Calculations on the AlSb/In₀.₂₅Ga₀.₇₅As₀.₀₆₂₅Sb₀.₉₃₇₅ heterojunction (substrate: AlSb(001)) with HSE06+SOC yield a conduction-band edge of the second layer above that of the first layer of -0.746 eV, a valence-band edge of the first layer above that of the second layer of -0.481 eV, a calculated energy gap of the first layer of 1.543 eV and a calculated energy gap of the second layer of 0.317 eV.